r2SCAN meta-GGA gives an extra Y atom in amorphous Si4O5N2 (charge +3, mean over cells' lowest sites) (remark: this method missed its lab check; a learned potential made the glass) a d_NN of Y of 2.22 Å. r2SCAN meta-GGA gives an excess Y atom in non-crystalline InGaZnO4 (charge state +3, ground-state site in each structural model, averaged over models) (remark: this method missed its lab check; a learned potential made the glass) a d_NN of Y of 2.15 Å. DFT (PBEsol) predicts that Y on Ir's site at the 1/2⟨110⟩ 60° dislocation in Ir [Fm-3m] (Burgers vector 1/2⟨110⟩, line along ⟨110⟩, glide plane (111), one defect per 8.1 Å of line) has a shortest interatomic distance to Y in the bulk crystal of 2.73 Å and a net charge on the yttrium atom from Löwdin population analysis, in the bulk of -0.42 e. r2SCAN meta-GGA gives an excess Y atom in non-crystalline Al2O3 (charge state +3, ground-state site in each structural model, averaged over models) (remark: this method missed its lab check; a learned potential made the glass) a d_NN of Y of 2.17 Å.